First-principles data

With harmonic transition-state theory on RPBE//rev-vdW-DF2, we obtain for NbF₅* → NbF₄* + F* on the Si-terminated NbSi₂(10-12) surface with 6.5 CH₃/nm² preadsorbed (periodic surface cell of 1.53 square nanometres) (remark: the surface itself rearranges; an adsorbed state may be short-lived; the layer rearranges into a higher form than its reference, and a lower one may exist; may include a further rebuilding of the surface; only an estimate, as no saddle converged; may be too fast, as any rise to the separated fragments isn't counted; the reactant is unbound in this method, so this means little) a log10 kf(200 °C) in s⁻¹ of -15.2, a log10 kf(300 °C) in s⁻¹ of -10.9 and a log10 kf(400 °C) in s⁻¹ of -7.8.